Formula; Symmetry; Theory; Result
Ta2NbPd8; C2/m; DFT-r2SCAN; N(E_F) with SOC 0.57 per eV per atom
TiPt4Zn3; Pmma; DFT-r2SCAN; "N(E_F) with SOC 0.28 per eV per atom; atomization energy per atom with SOC 4.44 eV/atom"
intermetallic Ta4CoZn; P4/mcc; DFT-r2SCAN; "N(E_F) with SOC 0.83 per eV per atom; atomization energy per atom with SOC 6.14 eV/atom"
copper rhenium chloride CuReCl6; C2/m; r2SCAN+rVV10; N(E_F) with SOC 0.22 per eV per atom
YAlSn; Cmcm; DFT-r2SCAN; N(E_F) with SOC 0.33 per eV per atom
intermetallic LaAu10Al2; Fmmm; DFT-r2SCAN; N(E_F) with SOC 0.36 per eV per atom
Mn3SeI7; P3m1; r2SCAN+U+rVV10; N(E_F) with SOC 0.70 per eV per atom
lanthanum copper iridium oxide La2CuIrO6; P2_1/m; r2SCAN+U; N(E_F) with SOC 0.17 per eV per atom